Simulation summary

[r2SCAN with half a core hole] amorphous InGaZnO4, O atom (neighbours Ga at 1.83 Å (which has 4 O), Ga at 1.87 Å (4 O), In at 2.17 Å (6 O)), defect-free, quenched sample 7, 1 eV broadening, energy scale calibrated to ZnO's measured peak (remark: not checked against measurements; a learned potential made the glass): maximum cross section σ_max of the sole O K-edge absorption peak = 1.12 Mb